Sn2Zn4SiGeO12 in No. 146 / rigid-ion Morse (force field) / bulk modulus 214 GPa
Ge4STe3 in No. 6 / rVV10 / bulk modulus 34 GPa
Fe5Co4Ni in Cmmm / MEAM (force field) / bulk modulus 209 GPa
SnGe2O6 in No. 5 / DFT (PBE) / bulk modulus 29 GPa
Ga2Li2TeSe3 in No. 42 / DFT (PBEsol) / bulk modulus 39 GPa
InNaS2 in No. 166 / PET-OMat-S (machine-learned potential) / bulk modulus 47 GPa
Sc4InGa3N8 in P2/m / PET-OMAD-S (machine-learned potential) / bulk modulus 160 GPa
VTaLiNaO6 in No. 146 / PET-MAD-S 1.6 (machine-learned potential) / bulk modulus 121 GPa